When a surface Zn atom (bonded to 2 O and 3 F; 2.5 Å below the adsorbate-free surface's top heavy atom) beside reacted InMe3 (split into C2H6In (on F and O) and CH3 (on Zn)) on wurtzite ZnO(10$\bar{1}$0) face after fluorination to 11.9 F atoms per nm² (adsorbate coverage of 0.75 per nm²) is calculated with PBEsol ΔSCF on r2SCAN+rVV10 geometries (remark: its lab check passed, but had no case like this; the surface is metastable, as it has a lower form; other products may be lower), the zinc 2p3/2 core-electron binding energy shift (ΔCEBE) from the same level in the substrate is 0.44 eV.